## m-HfO2, La replacing Hf complexed with Sn replacing Hf (La_Hf–Sn_Hf), charge 0, spin 1/2, about C1 symmetry, nucleus: O with 3 Hf at 2.05 to 2.12 Å, 2.7 Å from the atom with the most spin
DD-PBE0 on HSE06 geometries results
isotropic ¹⁷O hyperfine coupling a: -5.21 MHz
axial ¹⁷O hyperfine coupling b (A∥ = a + 2b): -4.60 MHz
quadrupole coupling eQVzz/h of ¹⁷O: 0.68 MHz
net spin on the atom (in its Voronoi cell): 0.025 electrons